Calculations on 2H-WSe2 (space group P63/mmc) with Mn replacing 4.17% of the W atoms (6.7×10²⁰ cm⁻³) (bulk layered crystal, periodic array of neutral dopants, at the undoped r2SCAN+rVV10 lattice, site symmetry mm2, no spin-orbit coupling) with TASK on r²SCAN+rVV10 geometries (remark: not checked against measurements; another form is close in energy, and other methods may prefer it; the valence band edge is ill-defined) yield a band centre of the minority-spin Mn d states in the conduction band above the VBM of 2.47 eV, a minority-spin Mn d resonant band minimum in the conduction band relative to the VBM of 2.31 eV, a top of the minority-spin Mn d-derived conduction-band states, measured from the valence band maximum of 2.65 eV, a minority-spin Mn d-level occupancy in the CB of 0.0 % and a Mn-projected weight of the minority-spin Mn d level within the conduction band of 37 %.

Calculations on a Si dangling bond (backed by three O) with added CH3 near the interface of SiO2 on Si0.75Ge0.25(110) strained to Si (4.3 Å into the amorphous SiO2 from interface 2) with r2SCAN meta-GGA (remark: one site in one model; the site was built around H, so may be tight; a lower structure may be missing; not checked against measurements) yield a CH3-radical binding energy (bound if >0), q = 0 before and after binding of 3.95 eV, an E_b (positive = bound) vs. free CH3 radical, E_F = E_VBM of Si0.75Ge0.25 of 3.65 eV, a binding energy relative to an isolated CH3 radical (positive if bound), E_F at the middle of the Si0.75Ge0.25 gap of 3.93 eV and a binding energy (positive if bound) relative to a free CH3 radical, Fermi level at the CBM of Si0.75Ge0.25 of 3.95 eV.

Calculations on acetylacetonate dissociation into CH3C(O)CHC(CH2)O and H on the Al/Ru-terminated (110) surface of RuAl (acac: acetylacetonate) with harmonic transition-state theory on RPBE//rev-vdW-DF2 yield a log10 k_f(200 °C) in s⁻¹ of 7.1, a log10 k_f(300 °C) in s⁻¹ of 8.1, a log10 k_f(400 °C) in s⁻¹ of 8.8 and a lg(k_rev/s⁻¹) at 300 °C, site-normalised, unit coverages of 7.1.

Calculations on Cu_i at the 90° In-core Shockley partial in InP (indium(III) phosphide) [F-43m] (Burgers vector 1/6⟨112⟩, line along ⟨110⟩, glide plane (111), core structure: glide set, with the double-period reconstruction, one defect per 16.7 Å of line) with r2SCAN meta-GGA (remark: this method missed its lab check in Si; includes the potential of a charged line, which depends on the cell) yield an E_b to the dislocation (E_b > 0 attractive), E_F − E_VBM = 0.54 eV of 0.84 eV and an E_b to the dislocation (E_b > 0 attractive), E_F − E_VBM = 1.03 eV of 0.84 eV.